At the r2SCAN level, rhombohedral CaGe(BO3)2 in No. 148 shows a ΔE_f of -2.60 eV/atom.
At the r2SCAN level, rhombohedral FeGa in No. 166 shows a total magnetic moment per atom of 1.18 Bohr magnetons per atom.
At the r2SCAN level, orthorhombic GdB in No. 63 shows a maximum local moment m_max of 7.17 Bohr magnetons, a magnetic polarization J of 0.00 T, an unsigned degree of spin polarisation at E_F of 0.00 % and a ferromagnetic stabilization energy relative to the lowest competing magnetic order of -29 meV per magnetic atom.
At the r2SCAN level, cubic Nb3Cr3N in No. 227 shows a G-modulus of 119 GPa and a Young's modulus of 301 GPa.
At the PBEsol+DMFT at 600 K with a fixed double counting level, orthorhombic Fe3Al2Sn4 in No. 63 shows a DMFT magnetic-ion character of the band-edge states (lesser of the two edge values, 0 if there is no gap or a broad band defines it) of 0.00 %.
According to r2SCAN+rVV10, Sr2Bi2Te5 in P-3m1 has a V/N of 36.0 Å^3/atom.
At the r2SCAN+rVV10 level, Nd5SbTe4 in I4/m (remark: 4f levels left out) shows a calculated bandgap of 0.00 eV.
According to r2SCAN, Ru3PdGa4 in Pmmm has a ΔE_f of -0.44 eV/atom.
According to r2SCAN, orthorhombic Bi2CdO5 in No. 61 has a V/N of 14.9 Å^3/atom.
According to r2SCAN+rVV10, CoC6O2N6H8 in C2/m has a density of 1.78 g/cm3, an E_hull (compound itself excluded from the hull) of 290 meV per atom and an atomization energy per atom of 4.66 eV/atom.
According to r2SCAN, Reuss's bound at 300 K, WC-type molybdenum monocarbide has a r2SCAN Reuss-averaged bulk modulus at 300 K of 351.1 GPa.
According to r2SCAN, the (10-11) surface of Cu2TcI6 in R-3 has a γ_surf of 0.07 J/m2.
At the HSE06 level, orthorhombic BaSi6ON8 in No. 44 shows a calculated E_g^dir of 5.72 eV.
According to r2SCAN+rVV10, monoclinic K2Ca3I8 in No. 12 has a density of 3.49 g/cm3, an E_hull (compound itself excluded from the hull) of 29 meV per atom and an atomization energy per atom of 3.31 eV/atom.
According to r2SCAN+rVV10, cubic GdRhZn4 in No. 216 has a density of 9.35 g/cm3, an E_hull (compound itself excluded from the hull) of -31 meV per atom and an atomization energy per atom of 3.28 eV/atom.
At the r2SCAN+rVV10 level, a (1 1 1)-oriented surface of orthorhombic Rb5TlSe4 in No. 59 shows a γ_surf of 0.31 J/m2.